Computed values

| Crystal | Case | Method | Remark | Result |
|---|---|---|---|---|
| interstitial C at the Σ3 (111)[1-10] symmetric tilt grain boundary in CsCl-type RhAl | most stable site, one solute atom per 0.61 nm² | r²SCAN | - | smallest C-Al spacing around the C solute 1.98 Å; smallest C-Rh spacing around the C solute 2.08 Å; C solute Voronoi volume 9.5 Å^3 |
| interstitial carbon at the commensurate Ru(0001)/Al3Sc(111) interface | ground-state site, 1 solute atom / 0.87 nm², 3:13 surface-cell match, in-plane rotation 16.1°, strain in Ru 2.7% and 2.7% | r²SCAN | an idealized interface, with no sites tried inside the Ru | smallest C-Al spacing around the C solute 2.00 Å; smallest C-Sc spacing around the C solute 2.19 Å; q_Bader of the C solute -3.22 e; C solute Voronoi volume 9.0 Å^3 |
| C interstitial segregant at the (101)[010] symmetrical tilt grain boundary in CuAl2 (θ phase) | optimal segregation site, A = 0.92 nm² per solute atom | r²SCAN | a lower structure of the clean boundary exists | smallest C-Al spacing around the C solute 1.94 Å; q_Bader of the C solute -3.15 e; C solute Voronoi volume 10.0 Å^3 |